Simulation summary

transition-state theory on optB88-vdW//r2SCAN+rVV10 run on amorphous SiO₂ surface with an OH density of 4.1 nm⁻², reaction O-H* + Hf(NMe2)4 → O-Hf(NMe2)3* + HNMe2 (Hf(NMe2)4 = tetrakis(dimethylamido)hafnium) at a full inhibitor layer of 2,2,6,6-tetramethyl-3,5-heptanedione (enol) (bound by Hthd + OH* → C11H19O2* + H2O; 1.4 per nm²), less one molecule per cell,, at a gas pressure of 10 Pa, in a 1.45 nm² simulation cell (remark: not checked against measurements; one patch of a glass that a learned potential made; other bonds change too; the slab has a lower form; with estimated vibrations) finished: activation energy from the local Arrhenius slope for gaseous product desorption at 250 °C = 1.84 eV, log10 of the desorption rate constant of the gaseous product in s⁻¹ at 250 °C = -0.9